We ran r2SCAN+rVV10 on substitutional bromine on the selenium site (site 1 of 2) in Ta2WSe2Te4 (P3m1) (on 1 of 8 sublattice sites) (remark: doubtful: the cells may differ in a second way, such as a distortion that only some of them made, so their differences needn't come from the stated change) and found that its DOS near EF (about ±0.4 eV) is 0.564 states/eV per atom.
We ran DFT (LDA) on the (001) surface of Ag2ZnF5 (Cmcm) (10.6 Å film) and found that its vacuum work function is 7.28 eV.
When Rb2BaSn2Se4 (C2/m) is calculated with DFT-r2SCAN, the electron band mass is 0.32 m0.
When a neutral In vacancy in Y5Ag2In (I4/mcm) (32-atom cell) is calculated with DFT-PBEsol, the DOS near EF (about ±0.4 eV) is 1.215 states/eV per atom.
We ran DFT-r2SCAN on CaCu2As2(11-20) surface (P-3m1) (t_film = 8.0 Å) and found that its DOS near EF (about ±0.2 eV) is 0.577 states/eV per atom.
When Au3Sn2Sb(110) surface (C2/c) (t_film = 13.1 Å) is calculated with MS-B86bl, the theoretical bandgap is 0.00 eV.
We ran DFT-HSE06 on S substituting for O (next to 1 Ga and 2 Ta) in wolframite-type GaTaO4 (P2/c) (6.25% S) and found that its a is 4.680 Å, its length of lattice vector b is 5.668 Å, its unit-cell parameter c is 5.023 Å, its average distance from the dopant site to its 3 nearest neighbors is 2.307 Å and its volume change per atom is 4.723 %.
We ran DFT-PBEsol on neutral hydrogen at an interstitial site in SnSi2 (P2/m) (Si-rich limit, 24-atom supercell) and found that its E_form is 0.93 eV.
We ran vdW-DF-C09 on Zr4N3 (Cmmm) and found that its DOS near EF (about ±0.4 eV) is 0.399 states/eV per atom.
We ran vdW-DF2 on IrRhNi2Al4(11-20) surface (R-3m) (t_film = 10.4 Å) and found that its theoretical bandgap is 0.00 eV.
When YMoN3(110) surface (P21/m) (t_film = 6.0 Å) is calculated with DFT-r2SCAN, the surface energy per unit area is 0.94 J/m^2.
We ran DFT-HSE06 on full-Heusler MnPd2Sn(110) surface (t_film = 6.7 Å) and found that its DOS near EF (about ±0.2 eV) is 0.282 states/eV per atom and its maximum spin magnetic moment on a single atom is 4.615 μB.